Computed values

Within DFT-r2SCAN, cubic Mn-Rh-Ga compound MnRh$_{2}$Ga in Fm$\bar{3}$m, cubic is found to have a lattice constant a of 6.020 Å. Within rVV10, a two-dimensional structure of 1T''-vanadium(IV) telluride (2 layers) (remark: doubtful) is found to have a calculated band gap of 0.00 eV. Within DFT-PBEsol, the (110) facet of tetragonal ZrPbO$_{4}$ (zirconium lead oxide) in I4$_{1}$/a, tetragonal (5.5 Å film) is found to have an ionization energy of 5.91 eV. Within r²SCAN+rVV10, neutral antisite nickel on the cobalt sublattice (next to 6 Co and 6 Ni) in trigonal Co-Ni compound Co$_{7}$Ni$_{2}$ in P$\bar{3}$1m, trigonal (27-atom cell, Ni-rich) is found to have a formation energy of 0.06 eV. Within DFT-HSE06, tin substituting for magnesium in trigonal Mg-Y-Pt-Pd compound Mg$_{3}$Y$_{3}$PtPd$_{2}$ in P31m, trigonal (1 in 9) is found to have a substitution energy of -0.91 eV. Within MS-B86bl, a (100)-oriented film of Ta$_{2}$WTiC$_{4}$ (tantalum tungsten titanium carbide) (about 9 Å thick, with Hf for the outermost Ti) is found to have a density of states within about 0.2 eV of the Fermi level of 0.391 states/eV per atom. Within PBEsol+DMFT, a (100)-oriented film of Ir-Co-Ni compound Ir$_{2}$CoNi (about 7 Å thick, with Pt for the outermost Co) is found to have a largest lasting moment of a d shell in the paramagnet of 0.425 μB, a largest instantaneous moment of a d shell of 1.534 μB and a mass enhancement of the quasiparticles of 1.337. The neutral gallium vacancy (next to 3 Al and 9 Ga) in hexagonal Ag-Ga-Al compound AgGa$_{3}$Al in P6$_{3}$mc, hexagonal (40-atom cell, from the pure elements) was studied in DFT-HSE06 (remark: doubtful: it includes the strain energy of another functional's geometry), where its formation energy equals 0.25 eV. Within DFT-r2SCAN, rhombohedral ordered In$_{0.6}$Ga$_{0.4}$P$_{0.8}$Sb$_{0.2}$(11$\bar{2}$0) in R3m, rhombohedral (8.2 Å film) is found to have a surface energy of 0.50 J/m². Within mBEEF, Ag substituting for Au in CaAu2Zn2Ga2 in R-3m (25% Ag) is found to have a density of states within about 0.4 eV of the Fermi level of 0.351 states/eV per atom. Iridium substituting for zinc (site 4 of 4) in 8H-zinc(II) sulfide in P6$_{3}$mc, hexagonal (1 in 24) was studied in r²SCANh, where its calculated widest gap near the Fermi level equals 1.442 eV, its calculated gap between filled and empty levels equals 1.442 eV, its net spin moment of the cell equals 3 μB and its largest spin moment on one atom equals 1.622 μB. When undoped ZnS (8H, P63mc) is measured, the band gap is 3.83 eV. Within DFT-HSE06, the (11$\bar{2}$0) facet of rhombohedral LiSn$_{3}$BiTe$_{5}$ (lithium tin bismuth telluride) in R3m, rhombohedral (8.8 Å film) is found to have an electron affinity of 3.74 eV. Within PET-MAD-S 1.6 (machine-learned potential), orthorhombic Ti-Ir-Rh compound Ti$_{2}$IrRh(001) in Cmcm, orthorhombic (4.3 Å film) is found to have a surface energy of 2.13 J/m². Within DFT-HSE06, tetragonal Y-Ag-Cu compound Y$_{5}$AgCu$_{2}$ in I4/mcm, tetragonal is found to have a density of states within about 0.4 eV of the Fermi level of 0.937 states/eV per atom. Within TASK, the (11-20) surface of RbScTe2 in R-3m (4.3 Å film) is found to have an electron affinity of 2.23 eV. Within rMS-RPBEl, a sheet of Nb2IrS6 in C2/m (1 layer) (remark: doubtful) is found to have a work function of 4.84 eV.